First-principles data

| formula | case | method | remark | Zr 3d5/2 core-level shift with respect to the substrate line [eV] | initial-state Zr 3d5/2 chemical shift referenced to the substrate signal [eV] | final-state (screening) contribution to the Zr 3d5/2 binding energy shift from the substrate line [eV] |
|---|---|---|---|---|---|---|
| hydroxylated m-ZrO2(-111) at a bridging OH coverage of 4.5 nm⁻² | surface Zr atom (bonded to 6 O, and to F of the adsorbate; 1.2 Å below the adsorbate-free surface's top heavy atom) beside reacted CF2 (split into CHFO (with OH from the slab, on Zr) and F (on Zr)), coverage 0.75 × 10¹⁴ cm⁻² | r2SCAN ΔSCF on r2SCAN+rVV10 geometries | its lab check passed, but had no case like this; other products may be lower; less sure for a transition metal in a compound | 0.27 | 0.05 | 0.22 |